Computed values

bilayer of MoSiGeN4 (N-Ge-N-Mo-N-Si-N from the bottom) on WSi2N4 in AbBcBbA BcCaCcB stacking, sites lettered from the bottom, anions in capitals, strained to a common lattice | rev-vdW-DF2 (remark: not checked against measurements) | valence band edge referenced to the upper vacuum level -4.579 eV | conduction-band minimum (CBM) measured from the upper-surface vacuum level -3.953 eV
Ti occupying a Ni site at the coincidence-site-lattice Σ5 (310)[001] symmetric tilt boundary in fluorite NiSi2, one solute atom per 0.92 nm² | RPBE (remark: not checked against measurements; the solute relaxes over 1 Å off that site) | segregation energy from its most stable form, off the lattice sites beside an empty Ni site, in bulk NiSi2 (negative if bound) (most stable site) -1.79 eV
a-InGaZnO (In:Ga:Zn = 3:2:1), Ga atom (bonded to 4 O; 3.07 Å from the defect) at an O vacancy holding one H (charge -1; as H on metal; the missing O was bonded to 2 In, 1 Ga and 1 Zn; nearest metals Ga at 2.1 Å, In at 2.1 Å, Zn at 2.5 Å, In at 2.5 Å and In at 3.6 Å) | HSE06 on r²SCAN geometries (remark: such values missed their lab check; a learned potential made the glass; metals trap two of the electrons, and in HSE06 such forms are almost never as stable as charge +1; includes a lasting rearrangement of the glass) | C_Q(⁷¹Ga) -12.3 MHz
wurtzite ZnO (P63mc), Cu on Zn's site next to Li on Zn's site, charge 0, spin 1, about Cs symmetry | r²SCAN on HSE06 geometries | N↑ − N↓ summed over all Cu atoms 0.90 electrons | N↑ − N↓ summed over all Li atoms 0.00 electrons | N↑ − N↓ summed over all O atoms 1.00 electrons | N↑ − N↓ summed over all Zn atoms 0.09 electrons
hydroxylated α-cristobalite SiO2(101) (single silanols, 4.9 OH/nm²), reaction Si-O-H* + GaMe3 → Si-O-GaMe2* + CH4 (next cycle's ligand exchange; following O-H* + SiCl4 → O-SiCl3* + HCl and then O-SiCl3* + H2O → O-SiCl2(OH)* + HCl and then O-SiCl2(OH)* + H2O → O-SiCl(OH)2* + HCl and then O-SiCl(OH)2* + H2O → O-Si(OH)3* + HCl; the grafted Si is bonded to one O of the surface), 1.63 nm² cell | HSE06-D3(BJ)//r²SCAN+rVV10 with a CCSD(T) cluster correction (remark: r2SCAN+rVV10 missed its lab check on barriers) | E_act (adsorbed reactants → TS) 0.96 eV | transition-state energy relative to the separated reactants 0.07 eV | reverse activation energy relative to the adsorbed products 1.70 eV | maximum rise in energy from any state to a later one on the full reaction and desorption profile 0.96 eV
monoclinic hafnium(IV) oxide, Sn–N complex (Sn(Hf)–N(O)), in its lowest form at each charge | HSE06 (remark: not checked against measurements) | lowest principal value of the force dipole tensor at defect charge q = +1, Fermi level at the top of the valence band (positive when it dilates the crystal) -2.8 eV | second-largest principal value of the elastic dipole tensor Pij at q = +1 with the Fermi level at the valence band edge (positive sign for expansion) 0.6 eV | largest eigenvalue of the defect force-dipole tensor at charge +1, with the Fermi level at the valence band edge (positive when the defect expands the lattice) 13.5 eV
bare Ag(111), ordered monolayer of the sulfonic acid C18H38O3S (R-SO3H → RSO3* + ½ H2, R = octadecyl), 3.97 molecules per nm², 2 per cell | optB88-vdW on rev-vdW-DF2 geometries (remark: not checked against measurements; noisy by about 0.05 eV) | work function of the surface without the monolayer 4.80 eV
bare Mo(110), C atom (in C14H20HfO; bonded to H, 2 C and Hf; one of 3 alike) of reacted Hf(MeCp)2Me(OMe) (rearranged), coverage 0.65 per nm² | RPBE ΔSCF on r²SCAN+rVV10 geometries (remark: its lab check passed, but had no case like this; other products may be lower) | binding energy of the C 1s photoemission line (zero at the Fermi level, calibrated using one measured line) 284.56 eV
a-InGaZnO (In:Ga:Zn = 2:3:1), In atom (with a share of the trapped electrons; neighbours O at 2.17, 2.31 and 2.47 Å; nearest metal Ga at 2.87 Å; 1.45 Å from the defect) at an O vacancy with one H 2.0 Å away (charge -1; as H on metal; the missing O was bonded to 1 In and 2 Ga; the metals nearest to the vacant site are In at 1.5 Å, Ga at 2.0 Å, Ga at 2.6 Å, Zn at 3.3 Å and Ga at 3.4 Å) | r2SCAN (remark: such values missed their lab check, which had only other elements; a learned potential made the glass; it may ionize in a larger cell; metals trap two of the electrons, and in HSE06 such forms are almost never as stable as charge +1; the sign means little, as η is near 1) | C_Q (e²qQ/h) of ¹¹⁵In 281 MHz | electric field gradient asymmetry parameter 0.97
single platinum adatom supported on monolayer ZrS2 in the 1T phase | r²SCAN+rVV10 (remark: this method missed its lab check on barriers) | hopping diffusion barrier E_hop along the lowest-barrier direction 0.661 eV
niobium(III) nitride (NbN) (P-6m2, no. 187), Au interstitial migration | r2SCAN | q_Bader(Au) at the transition state -0.28 e | Au magnetic moment at the saddle point 0 μB | relaxation volume at the saddle point 31.2 Å^3 | closest Au-N contact in the saddle-point configuration 1.98 Å | closest Au-Nb contact in the saddle-point configuration 2.38 Å
a-GaZnO (Ga:Zn = 2:1), O atom (neighbours Ga at 1.84 Å (which has 4 O), Ga at 1.84 Å (4 O), Ga at 1.87 Å (4 O); 3.92 Å from the defect) at an O vacancy holding one H (charge +1; as H on metal; the missing O was bonded to 2 Ga and 1 Zn; nearest metals Ga at 1.8 Å, Zn at 2.1 Å, Ga at 2.7 Å, Ga at 3.6 Å and Ga at 3.6 Å) | r2SCAN (remark: not checked against measurements; a learned potential made the glass; without the cell's charged background, about 0.2 eV higher per unit of positive charge; with the core hole its sign may differ) | initial-state ΔBE(O 1s) vs. the O mean in the defect-free film 0.55 eV | initial-state ΔBE(O 1s) vs. the same atom without the defect 1.32 eV
zinc-blende InAs (F-43m), Mn on In's site, charge -1, 5 unpaired electrons, no free-carrier scattering, 1e20 defects/cm³ | PBEsol (partly with r²SCAN force constants) + T-matrix and Boltzmann transport (remark: the same calculation in r2SCAN missed its lab check on dopants that give free carriers; the defect's scattering is probably a little low; leaves out scattering by the defect's spin or reorientation; the change in the bonds probably reaches beyond the atoms calculated; the host's gap nearly or wholly closes in this functional) | κph at T = 200 K 22.3 W/(m·K) | κph at T = 400 K 11.1 W/(m·K) | κph at T = 600 K 7.10 W/(m·K)
Ta(NMe2)5 adsorbed on GaN(0001), with NH2 on three in four of the top Ga atoms and NH3 on the rest, coverage 0.95 per nm², intact | RPBE-D3//r²SCAN+rVV10 (remark: not checked against measurements; the slab has an unscreened polarization field) | adsorption energy E_ads (negative = exothermic) -0.78 eV
amorphous In-Ga-Zn oxide (In:Ga:Zn = 1:4:1), Ga atom (bonded to 4 O at 1.83 to 1.85 Å), defect-free, quenched sample 7 | LAK on r²SCAN geometries (remark: such values missed their lab check; a learned potential made the glass) | C_Q(⁷¹Ga) 16.1 MHz
4H-SiC:V (P63mc, [V] = 1.3×10²¹ cm⁻³, 2.78% of Si sites), periodic array of neutral dopants, site beside 4 C (quasi-cubic), at the undoped r2SCAN lattice, site symmetry m, no spin-orbit coupling | HSE06 on r²SCAN geometries (remark: not checked against measurements; another form is close in energy, and other methods may prefer it) | lowest min.-spin V d-level centroid in the CB, E − E_VBM 3.80 eV | onset of the lowest minority-spin V d-derived states in the conduction band above the VBM 3.16 eV | lowest minority-spin V d CB resonance, upper edge above Ev 4.45 eV | fractional occupation of the lowest minority-spin V d level in the CB 0.0 % | percentage of the lowest minority-spin V d level in the conduction band residing on V 55 %